According to r2SCAN+rVV10, a regular Si-O bond near the interface of amorphous HfO2 on amorphous SiO2 (model 2) (0.7 Å into the amorphous SiO2 from interface 1, total charge 0, reaction: Si-O + H2 → Si-H + H-O) (remark: one path at one site in one model; an end point may not be fully relaxed; may include a change elsewhere in the stack; not checked against measurements) has a forward energy barrier of 2.67 eV, an energy of the transition state relative to the final state of 0.63 eV and a reaction energy, ΔE of 2.04 eV.
At the LC-ωPBE level, a Si3≡Si• dangling bond near the SiO2/Si(001) interface, model 3 (0.8 Å into the Si from interface 2, total charge 0, reaction: Si• + H2O → Si-OH + H) (remark: one path at one site in one model; the bonds that change differ from those named; the released atom ends up bonded, not free; the reactants have a lower arrangement; not checked against measurements) shows a forward energy barrier of 0.90 eV.